Computed values

formula, case, method, remark, "relative Gibbs energy of TS4 (Ge-N bond breaking, 25 °C, separated reactants set to zero) [kJ mol⁻¹]"
Ge-N bond-breaking reaction in wet etching of an oxidized germanium nitride surface (modeled as the cluster Ge(OH)₃-NHGe(OH)₃) by aqueous OH⁻, "3 further explicit waters, etchant at 1 mol/L, associative path", ωB97M-V/SMD//B3LYP-D4, "this method missed its lab check; in ωB97M-V/SMD it lies below a neighboring minimum, so is no barrier from that side", -5.3